First-principles data

HSE06 hybrid DFT run on Zr3Ca4O10 (I4/mmm) finished: calculated smallest direct gap = 5.147 eV, median energy of the optical transitions = 9.602 eV